Computed values

Crystal  Space group  System  Method  Remark  Result
single Bi adatom on a free-standing pristine 1T-ZrS₂ monolayer  -  at the energy maximum along the penetration reaction coordinate  r2SCAN+rVV10  the spin state depends on the k-mesh  Hirshfeld moment of Bi 0.04 μB; net spin moment 1 μB
amorphous Ga-Zn oxide (Ga:Zn = 1:2)  -  O atom (neighbours Zn at 1.92 Å (which has 3 O), Zn at 1.93 Å (4 O), Zn at 1.96 Å (4 O), Zn at 2.05 Å (5 O); 3.56 Å from the defect) at an O vacancy (charge +1; the missing O was bonded to 1 Ga and 3 Zn; nearest metals Zn at 2.0 Å, Zn at 2.1 Å, Zn at 2.3 Å, Zn at 3.0 Å and Ga at 3.0 Å)  LAK on r2SCAN geometries  a learned potential made the glass; this form is never the stable one in HSE06  net s spin on the atom (in its PAW sphere) 0.004 electrons; net p spin on the atom (in its PAW sphere) 0.046 electrons
polar o-HfO₂ with 9.38% of the cations replaced by Ba and 4.69% of the O sites left vacant as compensation  -  unstressed, one Hf₂₉Ba₃O₆₁ SQS, uniform polarization inversion, SA-type oxygen displacement across the cation planes, Pbcm structure on the path  HSE06 on r2SCAN+rVV10 geometries  a more distorted form of the stress-free polar phase is lower; includes an atom's hop to another site  calculated band gap (at the transition state) 4.89 eV
monoanion [Cu(S₂O₃)(H₂O)₃]⁻ in water solution  -  roughly seesaw, singlet, ligand bound by 1 S; ligand, in any protonation state: thiosulfate  B3LYP-D4/C-PCM with no outer waters  -  O-H bond length of the most positive H 0.971 Å; zero-point energy 229.4 kJ/mol; coordination number of Cu 4
TiN  No. 225  unsupported 0.64-nm-thick nanosheet with (100) faces, made, 3-atomic-layer film with current flowing along [001] at 300 K  RPBE on rescaled r2SCAN geometries  not checked against measurements  ballistic conductance per width 8.73 G₀/nm; ballistic conductance per cross-sectional area 1.05 ×10¹⁵ S/m²; ratio to the bulk's ballistic conductance per area 0.960; ratio to the bulk's conductivity (at the same constant relaxation time) 0.923
an isolated pair of neutral Mo and Ru atoms  -  lowest electronic state found, relative to the separate atoms  scalar-relativistic ωB97M-V  not checked against measurements  interaction energy (0.7 Å apart) 896.2 eV; interaction energy (0.8 Å apart) 525.5 eV; interaction energy (0.9 Å apart) 305.4 eV; interaction energy (1 Å apart) 179.3 eV; interaction energy (1.1 Å apart) 106.1 eV; interaction energy (1.2 Å apart) 61.91 eV
dual cation-doped m-HfO₂ (P21/c) with Al on 6.25% and Ti on 3.12% of cation sites and charge-compensating vacancies on 1.56% of O sites  -  0 GPa, Hf₂₉Al₂TiO₆₃ quasirandom supercell, single configuration  PBEsol  not checked against measurements  mean optical permittivity 4.90
gas-phase dissociation SiBr(NMe2)2⁻ → SiBr(NMe2)⁻ + NMe2  -  -  ωB97M-V//ωB97X-D3(BJ)  not checked against measurements  dissociation energy at 0 K 3.38 eV
Mo(CO)₂(NO) on Mo(110)  -  -  RPBE//rev-vdW-DF2  the same calculation in rev-vdW-DF2 missed its lab check; some starts fell apart, so it may be short-lived  formation energy (against Mo(s), CH4(g), H2O(g), NH3(g) and H2(g)) 4.14 eV
amorphous mixed oxide of indium, gallium and zinc in the atomic proportions 1:3:6  -  O atom (neighbours Ga at 1.88 Å (which has 4 O), Zn at 1.93 Å (4 O), Zn at 1.95 Å (4 O), In at 2.63 Å (4 O); 3.05 Å from the defect) at an O vacancy (charge +1; the missing O was bonded to 1 In and 2 Zn; nearest metals In at 2.0 Å, Zn at 2.5 Å, Zn at 2.9 Å, Zn at 2.9 Å and Zn at 3.0 Å)  r2SCAN  not checked against measurements; a learned potential made the glass; it may ionize in a larger cell; this form is never the stable one in HSE06  isotropic ¹⁷O hyperfine coupling -65.3 MHz; principal ¹⁷O hyperfine value (smallest in size) -58.1 MHz; principal ¹⁷O hyperfine value (middle in size) -58.2 MHz; principal ¹⁷O hyperfine value (largest in size) -79.6 MHz
the aqueous cleavage of the Si-O bond of SiH(OSiH3)2-OSiH3 (a cluster model of hydrogen silsesquioxane) by acid hydrolysis with H3O⁺  -  3 further explicit waters, etchant at 1 mol/L, an alternative to the lowest path found, associative path  r2SCAN-D4/SMD//B3LYP-D4  this method missed its lab check; probably too high, as the hydronium must stay beside the bond  Gibbs energy barrier at 25 °C (largest rise from the reactants or any minimum reached first) 87.5 kJ/mol
Mo(C₆H₆)₂ adsorbed on hydroxylated α-cristobalite SiO₂(101) with 4.9 single Si–OH groups per nm²  -  molecular adsorption, coverage 0.61 nm⁻²  RPBE-D3//r2SCAN+rVV10  the same calculation in r2SCAN+rVV10 missed its lab check  adsorption energy (negative if bound) -0.76 eV
a-InZnO (In:Zn = 1:3)  -  Zn atom (bonded to 4 O; 2.64 Å from the defect) at interstitial H (charge -1; as a hydroxyl; nearest metals Zn at 2.2 Å, Zn at 2.3 Å, Zn at 2.4 Å, Zn at 2.6 Å and In at 2.8 Å)  LAK on r2SCAN geometries  such values missed their lab check; a learned potential made the glass; it may ionize in a larger cell; metals trap two of the electrons, and in HSE06 such forms are almost never as stable as charge +1  quadrupole coupling C_Q of ⁶⁷Zn 40.8 MHz
amorphous mixed oxide of indium, gallium and zinc in the atomic proportions 5:1:6  -  O atom (bonded to 3 In and 1 Ga; 3.83 Å from the defect) at an O vacancy (charge 0; the missing O was bonded to 2 In and 2 Zn; nearest metals In at 1.4 Å, Zn at 2.2 Å, Zn at 2.6 Å, Zn at 2.6 Å and In at 2.7 Å)  HSE06 on r2SCAN geometries  such values missed their lab check; a learned potential made the glass; the sign means little, as η is near 1  quadrupole coupling C_Q of ¹⁷O -1.78 MHz
amorphous In-Ga-Zn oxide (In:Ga:Zn = 2:2:1)  -  O atom (bonded to 3 In and 1 Ga; 3.60 Å from the defect) at interstitial H (charge -1; as a hydroxyl; nearest metals Zn at 2.4 Å, In at 2.7 Å, In at 2.8 Å, Ga at 2.9 Å and In at 3.1 Å)  HSE06 on r2SCAN geometries  such values missed their lab check; a learned potential made the glass; metals trap two of the electrons, and in HSE06 such forms are almost never as stable as charge +1  quadrupole coupling C_Q of ¹⁷O -2.92 MHz
amorphous InGaZnO₄ containing an H_i defect  -  Zn–H–Zn bridge in charge state -1, bonds of 1.67 and 1.76 Å, min. H···O separation 2.56 Å  r2SCAN  a learned potential made the glass; this method's wavenumbers just missed their lab check  highest harmonic wavenumber of H 1450 cm-1; Bader charge of H -0.45 e